Computed values

formula	symmetry	case	theory	remark	surface energy [J/m²]
tetragonal Si1 Ta1 V1 (100)	P4/nmm	8.8 Å thick	PET-OMat-S (machine-learned potential)	-	2.74
tetragonal Al3 Rh1 Ru3 Ti1 (110)	P4mm	10.6 Å thick	HSE06	doubtful: it includes the strain energy of another functional's geometry	2.57